Calculated properties

| Formula | System | Functional | Remark | Result |
|---|---|---|---|---|
| slab model of the orthorhombic Pca21 ZrO2 (001) surface (free-standing, 6 cation layers) | polar c axis, 1 HCl adsorbed on each surface per 27 Å² cell, surfaces labeled by the as-cut polarization | PBEsol on r2SCAN+rVV10 geometries | not checked against measurements; the film left that phase as it relaxed, and what it became depends on the search; sensitive to the arrangement of H | vacuum level at the polarization's positive face minus that at its negative face -0.25 eV |
| non-crystalline In–Ga–Zn oxide with [In]:[Ga]:[Zn] = 1:1:4 | Zn atom (bonded to 4 O; 3.49 Å from the defect) at interstitial H (charge -1; as H on metal; nearest metals Ga at 1.5 Å, Ga at 2.3 Å, Zn at 2.5 Å, Zn at 3.0 Å and Ga at 3.1 Å) | r²SCAN | such values missed their lab check; a learned potential made the glass; usually not the lowest form at this charge | quadrupole coupling C_Q of ⁶⁷Zn 24.1 MHz; field-gradient asymmetry η 0.72 |